Simulation summary

vdW-DF-cx run on Ta3Ti3C4Si2 in No. 156 (remark: doubtful: it includes the strain energy of another functional's geometry) finished: formation energy = -0.85 eV/atom
PET-MAD-S 1.6 (machine-learned potential) run on Ga3InPSb3 in No. 25 finished: formation energy = -0.26 eV/atom
MACE-MPA-0 (machine-learned potential) run on SrMgZnIn2 in I-4m2 finished: formation energy = -0.26 eV/atom
RPA@r²SCAN run on titanium gold hydride Ti2AuH2 in No. 139 finished: formation energy = -0.41 eV/atom